Relaxed structures from a DFT study of P(CH3)3 adsorbed on Al/Cu-terminated η2-CuAl(001) (axes b < c < a)

They can include metastable forms and reference structures, such as a clean host or a free molecule. Learned potentials proposed many of the starting structures, and made any amorphous part.

A slab (Al60C3Cu55H9P), relaxed in rev-vdW-DF2 with the first 80 atoms held:
128
Lattice="11.861 0 0 -5.7262 10.3872 0 0 0 30" pbc="T T F"
Al 3.222 1.439 6
Cu 5.719 1.651 6.026
Al -0.295 3.516 6
Cu 2.202 3.728 6.026
Al 8.048 5.594 6
Cu -1.315 5.806 6.026
Al 4.531 7.671 6
Cu 7.028 7.883 6.026
Al 1.013 9.749 6
Cu 3.511 9.961 6.026
Al 8.217 1.863 6.053
Al 4.699 3.94 6.053
Al 1.182 6.018 6.053
Al -2.335 8.095 6.053
Al 6.008 10.173 6.053
Cu 1.074 1.818 7.314
Cu 9.417 3.895 7.314
Cu 5.9 5.973 7.314
Cu 2.382 8.05 7.314
Cu -1.135 10.128 7.314
Cu 10.333 1.429 7.399
Cu 6.815 3.507 7.399
Cu 3.298 5.584 7.399
Cu -0.219 7.662 7.399
Cu -3.737 9.739 7.399
Al 5.745 1.694 8.638
Al 2.228 3.772 8.638
Al -1.29 5.849 8.638
Al 7.054 7.926 8.638
Al 3.536 10.004 8.638
Al 2.954 0.985 8.86
Al -0.563 3.063 8.86
Al 7.78 5.14 8.86
Al 4.263 7.217 8.86
Al 0.745 9.295 8.86
Al 0.163 0.276 9.083
Al 8.507 2.353 9.083
Al 4.989 4.431 9.083
Al 1.472 6.508 9.083
Al -2.046 8.586 9.083
Cu 7.436 0.541 10.321
Cu 3.919 2.618 10.321
Cu 0.401 4.696 10.321
Cu -3.116 6.773 10.321
Cu 5.227 8.851 10.321
Cu 4.834 0.152 10.406
Cu 1.317 2.229 10.406
Cu -2.201 4.307 10.406
Cu 6.143 6.384 10.406
Cu 2.625 8.462 10.406
Al 9.552 0.107 11.668
Cu 0.189 0.319 11.694
Al 2.686 0.531 11.72
Al 6.035 2.185 11.668
Cu 8.532 2.397 11.694
Al -0.832 2.608 11.72
Al 2.517 4.262 11.668
Cu 5.015 4.474 11.694
Al 7.512 4.686 11.72
Al -1 6.34 11.668
Cu 1.497 6.551 11.694
Al 3.995 6.763 11.72
Al -4.518 8.417 11.668
Cu -2.02 8.629 11.694
Al 0.477 8.841 11.72
Cu 7.404 0.486 12.982
Cu 3.886 2.564 12.982
Cu 0.369 4.641 12.982
Cu -3.148 6.718 12.982
Cu 5.195 8.796 12.982
Cu 4.802 0.097 13.067
Cu 1.284 2.175 13.067
Cu -2.233 4.252 13.067
Cu 6.111 6.33 13.067
Cu 2.593 8.407 13.067
Al 0.214 0.362 14.305
Al 8.557 2.44 14.305
Al 5.04 4.517 14.305
Al 1.523 6.595 14.305
Al -1.995 8.672 14.305
Al 5.782 1.762 14.536
Al -1.248 5.914 14.535
Al 7.093 7.99 14.543
Al 3.573 10.069 14.543
Al 2.259 3.826 14.553
Al 3.006 1.015 14.744
Al -0.562 3.123 14.744
Al 7.812 5.195 14.759
Al 4.296 7.274 14.768
Al 0.779 9.349 14.759
Cu 10.26 1.295 16.074
Cu 6.743 3.372 16.07
Cu 3.217 5.448 16.075
Cu -0.302 7.533 16.071
Cu -3.819 9.611 16.074
Cu 7.698 0.99 16.185
Cu 4.172 3.07 16.177
Cu 0.675 5.136 16.177
Cu -2.849 7.219 16.185
Cu 5.496 9.305 16.195
Al 0.615 1.041 17.132
Al 8.945 3.084 17.118
Al 5.438 5.182 17.069
Al 1.913 7.263 17.07
Al -1.617 9.322 17.118
Cu 3.056 1.157 17.248
Cu -0.462 3.234 17.249
Al 5.513 1.331 17.319
Cu 7.887 5.306 17.27
Al -1.496 5.47 17.319
Cu 4.364 7.39 17.283
Al 6.84 7.558 17.329
Cu 0.839 9.469 17.27
Al 3.317 9.639 17.328
Al 2.039 3.453 17.446
P 2.362 3.993 19.802
H 4.57 4.98 19.96
H 2.109 6.399 19.965
H 4.635 3.199 20.094
H 0.538 5.561 20.114
C 4.084 4.098 20.405
C 1.595 5.535 20.415
H 2.08 1.72 20.585
H 0.537 2.611 20.592
C 1.608 2.682 20.832
H 4.109 4.188 21.502
H 1.672 5.602 21.51
H 1.737 2.897 21.903

A slab (Al60C3Cu55H9P), relaxed in rev-vdW-DF2 with the first 80 atoms held:
128
Lattice="11.861 0 0 -5.7262 10.3872 0 0 0 30" pbc="T T F"
Al 3.222 1.439 6
Cu 5.719 1.651 6.026
Al -0.295 3.516 6
Cu 2.202 3.728 6.026
Al 8.048 5.594 6
Cu -1.315 5.806 6.026
Al 4.531 7.671 6
Cu 7.028 7.883 6.026
Al 1.013 9.749 6
Cu 3.511 9.961 6.026
Al 8.217 1.863 6.053
Al 4.699 3.94 6.053
Al 1.182 6.018 6.053
Al -2.335 8.095 6.053
Al 6.008 10.173 6.053
Cu 1.074 1.818 7.314
Cu 9.417 3.895 7.314
Cu 5.9 5.973 7.314
Cu 2.382 8.05 7.314
Cu -1.135 10.128 7.314
Cu 10.333 1.429 7.399
Cu 6.815 3.507 7.399
Cu 3.298 5.584 7.399
Cu -0.219 7.662 7.399
Cu -3.737 9.739 7.399
Al 5.745 1.694 8.638
Al 2.228 3.772 8.638
Al -1.29 5.849 8.638
Al 7.054 7.926 8.638
Al 3.536 10.004 8.638
Al 2.954 0.985 8.86
Al -0.563 3.063 8.86
Al 7.78 5.14 8.86
Al 4.263 7.217 8.86
Al 0.745 9.295 8.86
Al 0.163 0.276 9.083
Al 8.507 2.353 9.083
Al 4.989 4.431 9.083
Al 1.472 6.508 9.083
Al -2.046 8.586 9.083
Cu 7.436 0.541 10.321
Cu 3.919 2.618 10.321
Cu 0.401 4.696 10.321
Cu -3.116 6.773 10.321
Cu 5.227 8.851 10.321
Cu 4.834 0.152 10.406
Cu 1.317 2.229 10.406
Cu -2.201 4.307 10.406
Cu 6.143 6.384 10.406
Cu 2.625 8.462 10.406
Al 9.552 0.107 11.668
Cu 0.189 0.319 11.694
Al 2.686 0.531 11.72
Al 6.035 2.185 11.668
Cu 8.532 2.397 11.694
Al -0.832 2.608 11.72
Al 2.517 4.262 11.668
Cu 5.015 4.474 11.694
Al 7.512 4.686 11.72
Al -1 6.34 11.668
Cu 1.497 6.551 11.694
Al 3.995 6.763 11.72
Al -4.518 8.417 11.668
Cu -2.02 8.629 11.694
Al 0.477 8.841 11.72
Cu 7.404 0.486 12.982
Cu 3.886 2.564 12.982
Cu 0.369 4.641 12.982
Cu -3.148 6.718 12.982
Cu 5.195 8.796 12.982
Cu 4.802 0.097 13.067
Cu 1.284 2.175 13.067
Cu -2.233 4.252 13.067
Cu 6.111 6.33 13.067
Cu 2.593 8.407 13.067
Al 0.214 0.362 14.305
Al 8.557 2.44 14.305
Al 5.04 4.517 14.305
Al 1.523 6.595 14.305
Al -1.995 8.672 14.305
Al 5.795 1.773 14.519
Al 2.267 3.844 14.53
Al -1.253 5.913 14.53
Al 7.091 7.99 14.53
Al 3.575 10.067 14.529
Al 2.988 1.041 14.768
Al -0.533 3.114 14.761
Al 7.811 5.183 14.75
Al 4.288 7.267 14.75
Al 0.773 9.35 14.761
Cu 10.25 1.29 16.069
Cu 6.707 3.383 16.095
Cu 3.244 5.433 16.084
Cu -0.302 7.521 16.069
Cu -3.82 9.597 16.073
Cu 7.699 0.975 16.176
Cu 4.172 3.051 16.165
Cu 0.659 5.133 16.178
Cu -2.864 7.208 16.173
Cu 5.487 9.284 16.169
Al 0.585 0.991 17.119
Al 8.919 3.069 17.117
Al 1.903 7.217 17.105
Al -1.627 9.292 17.13
Cu 7.867 5.284 17.25
Cu 3.043 1.135 17.28
Al 5.51 1.284 17.255
Cu -0.478 3.217 17.27
Al 1.994 3.377 17.29
Al -1.527 5.461 17.307
Cu 4.351 7.367 17.251
Al 6.785 7.473 17.262
Cu 0.841 9.44 17.27
Al 3.314 9.61 17.309
Al 5.348 5.046 17.404
P 5.046 4.678 19.817
H 4.401 2.353 20.082
H 2.627 4.702 20.058
H 6.169 2.561 20.206
H 3.325 6.334 20.218
C 5.197 2.986 20.499
C 3.456 5.278 20.497
H 7.299 5.282 20.479
H 6.21 6.688 20.513
C 6.294 5.622 20.767
H 5.124 3.003 21.597
H 3.435 5.175 21.592
H 6.146 5.484 21.849

A slab (Al60C3Cu55H9P), relaxed in rev-vdW-DF2 with the first 80 atoms held:
128
Lattice="11.861 0 0 -5.7262 10.3872 0 0 0 30" pbc="T T F"
Al 3.222 1.439 6
Cu 5.719 1.651 6.026
Al -0.295 3.516 6
Cu 2.202 3.728 6.026
Al 8.048 5.594 6
Cu -1.315 5.806 6.026
Al 4.531 7.671 6
Cu 7.028 7.883 6.026
Al 1.013 9.749 6
Cu 3.511 9.961 6.026
Al 8.217 1.863 6.053
Al 4.699 3.94 6.053
Al 1.182 6.018 6.053
Al -2.335 8.095 6.053
Al 6.008 10.173 6.053
Cu 1.074 1.818 7.314
Cu 9.417 3.895 7.314
Cu 5.9 5.973 7.314
Cu 2.382 8.05 7.314
Cu -1.135 10.128 7.314
Cu 10.333 1.429 7.399
Cu 6.815 3.507 7.399
Cu 3.298 5.584 7.399
Cu -0.219 7.662 7.399
Cu -3.737 9.739 7.399
Al 5.745 1.694 8.638
Al 2.228 3.772 8.638
Al -1.29 5.849 8.638
Al 7.054 7.926 8.638
Al 3.536 10.004 8.638
Al 2.954 0.985 8.86
Al -0.563 3.063 8.86
Al 7.78 5.14 8.86
Al 4.263 7.217 8.86
Al 0.745 9.295 8.86
Al 0.163 0.276 9.083
Al 8.507 2.353 9.083
Al 4.989 4.431 9.083
Al 1.472 6.508 9.083
Al -2.046 8.586 9.083
Cu 7.436 0.541 10.321
Cu 3.919 2.618 10.321
Cu 0.401 4.696 10.321
Cu -3.116 6.773 10.321
Cu 5.227 8.851 10.321
Cu 4.834 0.152 10.406
Cu 1.317 2.229 10.406
Cu -2.201 4.307 10.406
Cu 6.143 6.384 10.406
Cu 2.625 8.462 10.406
Al 9.552 0.107 11.668
Cu 0.189 0.319 11.694
Al 2.686 0.531 11.72
Al 6.035 2.185 11.668
Cu 8.532 2.397 11.694
Al -0.832 2.608 11.72
Al 2.517 4.262 11.668
Cu 5.015 4.474 11.694
Al 7.512 4.686 11.72
Al -1 6.34 11.668
Cu 1.497 6.551 11.694
Al 3.995 6.763 11.72
Al -4.518 8.417 11.668
Cu -2.02 8.629 11.694
Al 0.477 8.841 11.72
Cu 7.404 0.486 12.982
Cu 3.886 2.564 12.982
Cu 0.369 4.641 12.982
Cu -3.148 6.718 12.982
Cu 5.195 8.796 12.982
Cu 4.802 0.097 13.067
Cu 1.284 2.175 13.067
Cu -2.233 4.252 13.067
Cu 6.111 6.33 13.067
Cu 2.593 8.407 13.067
Al 0.214 0.362 14.305
Al 8.557 2.44 14.305
Al 5.04 4.517 14.305
Al 1.523 6.595 14.305
Al -1.995 8.672 14.305
Al 5.79 1.767 14.526
Al 2.272 3.852 14.519
Al -1.252 5.913 14.529
Al 7.091 7.991 14.528
Al 3.574 10.067 14.529
Al 2.987 1.042 14.77
Al -0.53 3.113 14.761
Al 7.811 5.186 14.752
Al 4.286 7.266 14.752
Al 0.775 9.347 14.76
Cu 10.249 1.289 16.068
Cu 6.709 3.386 16.085
Cu 3.242 5.43 16.092
Cu -0.302 7.521 16.068
Cu -3.821 9.598 16.073
Cu 7.695 0.976 16.177
Cu 4.175 3.051 16.167
Cu 0.654 5.135 16.177
Cu -2.863 7.208 16.17
Cu 5.485 9.282 16.172
Al 0.579 0.983 17.13
Al 8.917 3.071 17.11
Al 1.9 7.215 17.116
Al -1.625 9.296 17.123
Cu 3.042 1.135 17.285
Al 5.509 1.293 17.277
Cu -0.483 3.216 17.269
Al 1.981 3.366 17.256
Cu 7.868 5.287 17.255
Al -1.528 5.462 17.309
Cu 4.347 7.363 17.253
Al 6.785 7.471 17.259
Cu 0.839 9.443 17.269
Al 3.311 9.608 17.308
Al 5.354 5.045 17.403
P 5.144 4.623 19.816
H 5.883 2.323 20.095
H 3.142 3.283 20.107
H 7.241 3.474 20.206
H 2.778 5.03 20.173
C 6.198 3.295 20.504
C 3.486 4.253 20.496
H 6.703 6.346 20.503
H 5.029 6.952 20.48
C 5.664 6.1 20.763
H 6.125 3.268 21.602
H 3.515 4.218 21.596
H 5.584 5.917 21.845

A slab (Al60C3Cu55H9P), relaxed in rev-vdW-DF2 with the first 80 atoms held:
128
Lattice="11.861 0 0 -5.7262 10.3872 0 0 0 30" pbc="T T F"
Al 3.222 1.439 6
Cu 5.719 1.651 6.026
Al -0.295 3.516 6
Cu 2.202 3.728 6.026
Al 8.048 5.594 6
Cu -1.315 5.806 6.026
Al 4.531 7.671 6
Cu 7.028 7.883 6.026
Al 1.013 9.749 6
Cu 3.511 9.961 6.026
Al 8.217 1.863 6.053
Al 4.699 3.94 6.053
Al 1.182 6.018 6.053
Al -2.335 8.095 6.053
Al 6.008 10.173 6.053
Cu 1.074 1.818 7.314
Cu 9.417 3.895 7.314
Cu 5.9 5.973 7.314
Cu 2.382 8.05 7.314
Cu -1.135 10.128 7.314
Cu 10.333 1.429 7.399
Cu 6.815 3.507 7.399
Cu 3.298 5.584 7.399
Cu -0.219 7.662 7.399
Cu -3.737 9.739 7.399
Al 5.745 1.694 8.638
Al 2.228 3.772 8.638
Al -1.29 5.849 8.638
Al 7.054 7.926 8.638
Al 3.536 10.004 8.638
Al 2.954 0.985 8.86
Al -0.563 3.063 8.86
Al 7.78 5.14 8.86
Al 4.263 7.217 8.86
Al 0.745 9.295 8.86
Al 0.163 0.276 9.083
Al 8.507 2.353 9.083
Al 4.989 4.431 9.083
Al 1.472 6.508 9.083
Al -2.046 8.586 9.083
Cu 7.436 0.541 10.321
Cu 3.919 2.618 10.321
Cu 0.401 4.696 10.321
Cu -3.116 6.773 10.321
Cu 5.227 8.851 10.321
Cu 4.834 0.152 10.406
Cu 1.317 2.229 10.406
Cu -2.201 4.307 10.406
Cu 6.143 6.384 10.406
Cu 2.625 8.462 10.406
Al 9.552 0.107 11.668
Cu 0.189 0.319 11.694
Al 2.686 0.531 11.72
Al 6.035 2.185 11.668
Cu 8.532 2.397 11.694
Al -0.832 2.608 11.72
Al 2.517 4.262 11.668
Cu 5.015 4.474 11.694
Al 7.512 4.686 11.72
Al -1 6.34 11.668
Cu 1.497 6.551 11.694
Al 3.995 6.763 11.72
Al -4.518 8.417 11.668
Cu -2.02 8.629 11.694
Al 0.477 8.841 11.72
Cu 7.404 0.486 12.982
Cu 3.886 2.564 12.982
Cu 0.369 4.641 12.982
Cu -3.148 6.718 12.982
Cu 5.195 8.796 12.982
Cu 4.802 0.097 13.067
Cu 1.284 2.175 13.067
Cu -2.233 4.252 13.067
Cu 6.111 6.33 13.067
Cu 2.593 8.407 13.067
Al 0.214 0.362 14.305
Al 8.557 2.44 14.305
Al 5.04 4.517 14.305
Al 1.523 6.595 14.305
Al -1.995 8.672 14.305
Al 5.795 1.768 14.521
Al 2.268 3.851 14.522
Al -1.26 5.921 14.527
Al 7.093 7.994 14.535
Al 3.585 10.064 14.527
Al -0.523 3.12 14.762
Al 7.812 5.197 14.766
Al 4.297 7.273 14.766
Al 0.776 9.358 14.763
Al 3.009 1.079 14.875
Cu 10.241 1.301 16.06
Cu 6.736 3.375 16.078
Cu 3.221 5.451 16.077
Cu -0.287 7.52 16.061
Cu -3.813 9.61 16.071
Cu 7.712 0.978 16.155
Cu 4.172 3.048 16.212
Cu 0.651 5.148 16.155
Cu -2.855 7.22 16.194
Cu 5.492 9.295 16.194
Al 0.598 1.043 17.023
Al -1.584 9.337 17.023
Al 8.938 3.082 17.126
Al 5.415 5.152 17.137
Al 1.901 7.237 17.126
Al 5.56 1.325 17.288
Cu -0.465 3.235 17.276
Al 1.994 3.433 17.289
Cu 7.877 5.305 17.279
Al -1.513 5.476 17.316
Cu 4.36 7.382 17.279
Al 6.832 7.551 17.326
Cu 0.849 9.464 17.276
Al 3.317 9.628 17.316
Cu 3.043 1.137 17.525
P 2.895 0.884 19.779
H 0.643 0.014 20.077
H -2.638 8.862 20.052
H 0.68 1.791 20.23
H -1.052 9.665 20.21
C 1.206 0.863 20.498
H 4.795 2.217 20.491
H 3.292 3.169 20.497
C -2.116 9.733 20.481
C 3.728 2.193 20.756
H 1.242 0.762 21.593
H -2.22 9.71 21.576
H 3.621 2.018 21.837

A slab (Al60C3Cu55H9P), relaxed in rev-vdW-DF2 with the first 80 atoms held:
128
Lattice="11.861 0 0 -5.7262 10.3872 0 0 0 30" pbc="T T F"
Al 3.222 1.439 6
Cu 5.719 1.651 6.026
Al -0.295 3.516 6
Cu 2.202 3.728 6.026
Al 8.048 5.594 6
Cu -1.315 5.806 6.026
Al 4.531 7.671 6
Cu 7.028 7.883 6.026
Al 1.013 9.749 6
Cu 3.511 9.961 6.026
Al 8.217 1.863 6.053
Al 4.699 3.94 6.053
Al 1.182 6.018 6.053
Al -2.335 8.095 6.053
Al 6.008 10.173 6.053
Cu 1.074 1.818 7.314
Cu 9.417 3.895 7.314
Cu 5.9 5.973 7.314
Cu 2.382 8.05 7.314
Cu -1.135 10.128 7.314
Cu 10.333 1.429 7.399
Cu 6.815 3.507 7.399
Cu 3.298 5.584 7.399
Cu -0.219 7.662 7.399
Cu -3.737 9.739 7.399
Al 5.745 1.694 8.638
Al 2.228 3.772 8.638
Al -1.29 5.849 8.638
Al 7.054 7.926 8.638
Al 3.536 10.004 8.638
Al 2.954 0.985 8.86
Al -0.563 3.063 8.86
Al 7.78 5.14 8.86
Al 4.263 7.217 8.86
Al 0.745 9.295 8.86
Al 0.163 0.276 9.083
Al 8.507 2.353 9.083
Al 4.989 4.431 9.083
Al 1.472 6.508 9.083
Al -2.046 8.586 9.083
Cu 7.436 0.541 10.321
Cu 3.919 2.618 10.321
Cu 0.401 4.696 10.321
Cu -3.116 6.773 10.321
Cu 5.227 8.851 10.321
Cu 4.834 0.152 10.406
Cu 1.317 2.229 10.406
Cu -2.201 4.307 10.406
Cu 6.143 6.384 10.406
Cu 2.625 8.462 10.406
Al 9.552 0.107 11.668
Cu 0.189 0.319 11.694
Al 2.686 0.531 11.72
Al 6.035 2.185 11.668
Cu 8.532 2.397 11.694
Al -0.832 2.608 11.72
Al 2.517 4.262 11.668
Cu 5.015 4.474 11.694
Al 7.512 4.686 11.72
Al -1 6.34 11.668
Cu 1.497 6.551 11.694
Al 3.995 6.763 11.72
Al -4.518 8.417 11.668
Cu -2.02 8.629 11.694
Al 0.477 8.841 11.72
Cu 7.404 0.486 12.982
Cu 3.886 2.564 12.982
Cu 0.369 4.641 12.982
Cu -3.148 6.718 12.982
Cu 5.195 8.796 12.982
Cu 4.802 0.097 13.067
Cu 1.284 2.175 13.067
Cu -2.233 4.252 13.067
Cu 6.111 6.33 13.067
Cu 2.593 8.407 13.067
Al 0.214 0.362 14.305
Al 8.557 2.44 14.305
Al 5.04 4.517 14.305
Al 1.523 6.595 14.305
Al -1.995 8.672 14.305
Al 5.775 1.766 14.527
Al 2.268 3.839 14.535
Al -1.241 5.91 14.527
Al 7.104 8.001 14.52
Al 3.577 10.083 14.521
Al 2.986 1.042 14.766
Al -0.529 3.118 14.766
Al 7.811 5.204 14.763
Al 0.786 9.352 14.762
Al 4.318 7.311 14.875
Cu 10.256 1.296 16.077
Cu 6.747 3.365 16.061
Cu 3.222 5.456 16.071
Cu -0.311 7.533 16.06
Cu -3.817 9.607 16.078
Cu 7.685 0.993 16.155
Cu 4.18 3.065 16.194
Cu 0.666 5.14 16.194
Cu -2.84 7.21 16.155
Cu 5.481 9.281 16.21
Al 5.45 5.182 17.025
Al 1.906 7.274 17.026
Al 0.589 0.997 17.137
Al 8.935 3.082 17.126
Al -1.614 9.314 17.126
Cu 3.051 1.15 17.279
Al 5.522 1.321 17.316
Cu -0.467 3.227 17.279
Al 2.005 3.396 17.326
Cu 7.884 5.309 17.277
Al -1.509 5.473 17.316
Al 6.869 7.556 17.284
Cu 0.844 9.468 17.276
Al 3.302 9.665 17.287
Cu 4.352 7.371 17.525
P 4.217 7.136 19.781
H 4.356 4.725 20.064
H 1.947 6.325 20.11
H 5.961 5.492 20.209
H 2.029 8.102 20.244
C 4.9 5.585 20.485
C 2.535 7.163 20.516
H 6.158 8.424 20.468
H 4.681 9.416 20.477
C 5.092 8.43 20.741
H 4.803 5.569 21.582
H 2.58 7.072 21.612
H 4.99 8.266 21.824
